First-principles data

Crystal; Case; Functional; Remark; Charge state stable throughout the band gap of amorphous In3GaZn2O8 [e]
an O vacancy near the interface of amorphous Al2O3 on amorphous In3GaZn2O8; 5.2 Å into the amorphous Al2O3 from interface 1; TASK; "one site in one model; shallow levels aren't counted; a nearby site is lower; a lower state of another sort isn't counted; a lower structure may be missing"; 2
Sn_In + H near the interface of amorphous HfO2 on amorphous In3GaZn2O8; 3.1 Å into the amorphous In3GaZn2O8 from interface 1; DFT-HSE06; "one site in one model; shallow levels aren't counted"; 2